[PBEsol ΔSCF on r2SCAN+rVV10 geometries] monoclinic HfO2(001) after amination, with bridge-bonded NH2 at 3.8 nm⁻² and bridge-bonded OH at 3.8 nm⁻², surface Hf atom (bonded to 5 O and N, and to As of the adsorbate; 1.3 Å below the adsorbate-free surface's top heavy atom) beside intact adsorbed AsH3, 0.95 nm⁻² coverage (remark: its lab check passed, but had no case like this; the surface is metastable, as it has a lower form; its calibration, in a metal, may not carry over; less sure for a transition metal in a compound): Hf 4f7/2 core-level binding energy (CLBE, from the surface's pre-adsorption vacuum level, aligned to one measured peak) = 20.21 eV